LiHg₃ [P6₃/mmc, No. 194], (0001) slab, t_film = 4.8 Å
functional: r2SCAN
remark: doubtful: it includes the strain energy of another functional's geometry
surface energy σ: 0.47 J/m2

Si₃GeC₄, 2D sheet
functional: PET-MAD-S 1.6 (machine-learned potential)
average in-plane Young's modulus of the sheet: 156.7 N/m

Mn₃CdTe₄ [P3̄m1, No. 164]
functional: RPBE
remark: not the ground state; doubtful: it includes the strain energy of another functional's geometry
heat of formation: -0.17 eV atom⁻¹

VTaZrSi₆ [P2, No. 3]
functional: PW91
density of electronic states g(E) within roughly 0.4 eV on either side of the Fermi level: 0.304 states/eV per atom